DFT-r2SCAN run on HfNbRu2 in P4/mmm finished: Hf 5d PDOS at EF (states/eV/Hf atom) = 0.31, Nb 4d PDOS at EF (states/eV/Nb atom) = 1.20, Ru 4d PDOS at EF (states/eV/Ru atom) = 0.80
DFT-r2SCAN run on tetragonal NbGa2 in I4_1/amd, No. 141 finished: Nb 4d PDOS at EF (states/eV/Nb atom) = 0.67, Ga 4s PDOS at EF (states/eV/Ga atom) = 0.030, Ga 4p PDOS at EF (states/eV/Ga atom) = 0.12